| compound | symmetry | case | theory | nearest Ar–Ir separation [Å] | nearest Ar–Si separation [Å] | distance from Ar to the nearest ideal Ir lattice site (vacant) [Å] | distance from Ar to the nearest Si vacancy [Å] |
|---|---|---|---|---|---|---|---|
| iridium monosilicide | No. 62 | V_Ir–Ar complex, Ar adjacent to 1 Ir and 5 Si, with off-site displacement of host Si | r2SCAN meta-GGA | 2.29 | 2.60 | 1.03 | 1.5 |